Simulation summary

With DD-r2SCAN, we obtain for Au on Si's site next to B on Si's site in diamond cubic Si in Fd-3m (in its lowest form at each charge) (remark: the spin is unsure; the pair may not be bound) a transition level ε(0/−) measured from the VBM of 0.55 eV, a dε(0/-1)/dP, referenced to the VBM of 13 meV/GPa and a pressure coefficient of the (0/-1) transition level relative to the conduction band, as depth below the CBM of -30 meV/GPa.